Computed values

olivine-type magnesium thioaluminate(100) surface, Mg-terminated, with 2 S beneath, from the bulk band edges by r2SCAN meta-GGA => electron affinity (EA) 3.42 eV
SrEr$_2$O$_4$(001) surface [Pnma], O-terminated, with O and Sr beneath, from the bulk band edges by HSE06 hybrid DFT (remark: 4f levels left out) => electron affinity (EA) 0.97 eV
ordered PbZr$_{0.4}$Ti$_{0.6}$O$_3$(100) surface [Pmm2], Pb$_5$O$_5$-terminated, with Zr$_2$Ti$_3$O$_{10}$ beneath, from the bulk band edges by HSE06 hybrid DFT => electron affinity (EA) 1.96 eV
InCr5Se8 [Cm], (40-1) surface, ending in 2 Se over Cr and CrSe, from the bulk band edges by r2SCAN meta-GGA => electron affinity (EA) 4.99 eV